First-principles data

formula & space group & system & theory & remark & result & experimental value \\
\hline
MgCu2-type YbFe$_2$ & - & - & DFT (PBEsol) & - & unit-cell parameter a 7.016 Å & a = 7.239 Å (MgCu2 type (C15)) \\
Sr$_2$CaGa$_2$Ge$_2$ & Immm & - & r2SCAN meta-GGA & - & unit-cell parameter a 4.164 Å; b 4.698 Å; unit-cell edge length c 18.93 Å; ρ$_{calc}$ 4.483 g/cc; nearest-neighbor distance averaged over all atoms 2.809 Å; separation of the closest pair of atoms 2.387 Å & - \\
YAg$_5$Al$_7$ & C2 & gallium dopant on an aluminum site (next to 6 Ag, 7 Al and 1 Y), 1 in 14 & r2SCAN meta-GGA & - & unit-cell parameter a 10.72 Å; b 8.968 Å; unit-cell edge length c 5.497 Å; doped-site bond distance d$_{avg}$, averaged over the 14 nearest neighbours 3.058 Å; relative variation of the volume per atom 0.126 % & - \\
HfTi$_3$Mn$_2$ & P4/mmm & - & r2SCAN meta-GGA & - & unit-cell parameter a 3.016 Å; unit-cell edge length c 10.06 Å; ρ$_{calc}$ 7.835 g/cc; nearest-neighbor distance averaged over all atoms 2.613 Å; mean interatomic distance between hafnium and its 12 nearest neighbouring atoms 3.042 Å & - \\
Hf2TiMoSi2 & P21/m & - & r2SCAN meta-GGA & - & unit-cell parameter a 6.927 Å; b 3.536 Å; unit-cell edge length c 8.217 Å; ρ$_{calc}$ 9.192 g/cc; nearest-neighbor distance averaged over all atoms 2.603 Å; lattice angle β of the conventional cell 90.23 ° & - \\
Mn3Sn2 & - & (10-11) film, about 9 Å thick & DFT (PBEsol) & not the ground state; doubtful & unit-cell parameter a 5.289 Å; b 13.05 Å; nearest-neighbor distance averaged over all atoms 2.461 Å; distance between the outermost atomic planes 8.354 Å & - \\
Zr$_7$As$_4$ & P-1 & bismuth dopant on an arsenic site (site 4 of 4), 1 in 16 & r2SCAN meta-GGA & - & unit-cell parameter a 3.723 Å; b 8.381 Å; unit-cell edge length c 15.18 Å; doped-site bond distance d$_{avg}$, averaged over the 8 nearest neighbours 2.942 Å; relative variation of the volume per atom 1.354 % & - \\
Mg2GaAl3O8 & R3m & N substituting for O (next to 3 Al and 1 Mg), 1 in 32 & r2SCAN meta-GGA & - & unit-cell parameter a 5.740 Å; unit-cell edge length c 14.14 Å; doped-site bond distance d$_{avg}$, averaged over the 4 nearest neighbours 1.964 Å; relative variation of the volume per atom 0.491 % & - \\